Zn₂Mo₃O₈ (P6₃mc), lead replacing zinc (Pb_Zn) (6-fold site), 1 in 4
functional: r²SCAN
remark: doubtful: this method may have relaxed the cell to another structure than the given one
substitution energy: 0.74 eV

Na3CrCl6 (P-31c), Br substituting for Cl, 1 in 24
functional: HSE
substitution energy: 0.45 eV

Ti₂AlC (R3m), vanadium replacing titanium (site 1 of 2), 1 in 14
functional: DFT-LDA
remark: doubtful: it includes the strain energy of another functional's geometry
substitution energy: 0.39 eV

stannite CZTSe, gallium replacing copper (Ga_Cu), 1 in 10
functional: r²SCAN
remark: doubtful
substitution energy: 0.48 eV

Sc₃SiS₂ (C2/m), indium replacing scandium (In_Sc) (site 1 of 2), 1 in 15
functional: PET-OMat-S (machine-learned potential)
substitution energy: 3.23 eV

copper(I) tetracyanoborate (P-43m), tantalum replacing copper (Ta_Cu), 1 in 4
functional: r2SCAN+rVV10
substitution energy: 1.85 eV

AuCu2Zn (I4/mmm), In substituting for Au, 1 in 8
functional: PET-OMat-S (machine-learned potential)
substitution energy: 0.57 eV

La2ScInO6 (P21/c), Zr substituting for In, 1 in 4
functional: MACE-MPA-0 (machine-learned potential)
substitution energy: -4.76 eV

SrAuAs (P6₃/mmc), selenium replacing arsenic (Se_As), 1 in 8
functional: DFT-LDA
remark: doubtful: it includes the strain energy of another functional's geometry
substitution energy: 0.13 eV

NaCl-type indium arsenide, mercury replacing indium (Hg_In), 1 in 16
functional: r²SCAN
substitution energy: 0.76 eV

LaPt₂PdSi₂ (C2/m), iridium replacing platinum (Ir_Pt), 1 in 8
functional: GGA-PBEsol
substitution energy: 0.15 eV

2H-ScCuO2 (P63/mmc), Ir substituting for Cu, 1 in 8
functional: r²SCAN
substitution energy: 2.73 eV

Rb₃MgH₅ (I4/mcm), zinc replacing magnesium (Zn_Mg), 1 in 4
functional: GGA-PBEsol
substitution energy: -0.18 eV

silver indium selenide (R-3m), arsenic replacing indium (As_In), 1 in 7
functional: N12
remark: doubtful: it includes the strain energy of another functional's geometry
substitution energy: 0.69 eV

SnGe₈Si₃ (P1), gallium replacing germanium (Ga_Ge) (site 6 of 8), 1 in 16
functional: GGA-PBEsol
substitution energy: 0.21 eV

Zr₃AlC₂ MAX phase, silicon replacing carbon (Si_C), 1 in 16
functional: rev-vdW-DF2
remark: doubtful: it includes the strain energy of another functional's geometry
substitution energy: 2.68 eV

potassium tribromide (R-3m), chlorine replacing bromine (Cl_Br) (2-fold site), 1 in 24
functional: r²SCAN
substitution energy: 0.24 eV

FrTe (Pbam), Se substituting for Te, 1 in 16
functional: r²SCAN
substitution energy: -0.06 eV

ScFe₂SnO₆ (R3), antimony replacing tin (Sb_Sn), 1 in 4
functional: r²SCAN
remark: doubtful
substitution energy: 1.37 eV

Hf₂S₂SeTe (Pm), niobium replacing hafnium (Nb_Hf) (next to 2 S, 2 Se and 2 Te), 1 in 8
functional: GGA-PBEsol
remark: doubtful: it includes the strain energy of another functional's geometry
substitution energy: 1.81 eV

Nb₃Mo₃CuAl (R3), platinum replacing copper (Pt_Cu), 1 in 4
functional: HSE
substitution energy: -2.22 eV

Li2Sn2Se3 (P-1), Pb substituting for Sn, 1 in 10
functional: r²SCAN
remark: doubtful: the cells may differ in a second way, such as a distortion that only some of them made, so their differences needn't come from the stated change
substitution energy: -0.49 eV

tetragonal hafnia, tellurium replacing hafnium (Te_Hf), 1 in 16
functional: r²SCAN
substitution energy: 9.42 eV

Zr₂TiS₆ (P-3m1), phosphorus replacing sulfur (P_S) (site 2 of 3), 1 in 24
functional: HSE06+D3(BJ)
remark: doubtful: it includes the strain energy of another functional's geometry
substitution energy: 3.19 eV

Ti4O5 (I4/m), Ag substituting for Ti, 1 in 16
functional: DFT-LDA
remark: doubtful: it includes the strain energy of another functional's geometry
substitution energy: 5.50 eV

Zn₅SSe₃Te (R3m), chlorine replacing sulfur (Cl_S), 1 in 4
functional: r2SCAN+D4
remark: doubtful
substitution energy: 1.60 eV

SrCaSi₄ (I-4m2), sodium replacing calcium (Na_Ca), 1 in 5
functional: OFR2
remark: doubtful: it includes the strain energy of another functional's geometry
substitution energy: 1.65 eV

tetragonal Cu₃AsS₄, gold replacing copper (Au_Cu) (site 1 of 2), 1 in 12
functional: GGA-PBEsol
substitution energy: 0.96 eV

La2Ni4GeP3 (P-4m2), Si substituting for Ge, 1 in 4
functional: HSE
substitution energy: -0.33 eV

Ca₂MgPt₄Al₃ (P-4m2), zinc replacing magnesium (Zn_Mg), 1 in 4
functional: SevenNet-l3i5 (machine-learned potential)
substitution energy: 0.20 eV

fluorite-type PtSn₂ (Fm-3m), lead replacing tin (Pb_Sn), 1 in 16
functional: DFT-LDA
substitution energy: 0.49 eV

BaScCuSe3 (P21/m), Sb substituting for Se (next to 1 Cu and 2 Sc), 1 in 12
functional: HSE
remark: doubtful: a missing or small moment may come from starting with too little spin, or none
substitution energy: 3.28 eV